Task: estimate the LDA on r²SCAN+rVV10 geometries result for a freestanding anatase-phase (I41/amd) TiO$_2$ nanosheet with (110) faces and 12 cation layers (with 3 adsorbed H$_2$O per face in a 25 Å² surface unit cell) (remark: not checked against measurements; these methods wrongly put other TiO2 phases below rutile).
Answer: E − E(bulk P42/mnm rutile + free H$_2$O) at 0 K -368.8 meV per cation and E$_{rel}$ of the parent bulk (ref. bulk rutile, P42/mnm) -35.8 meV per cation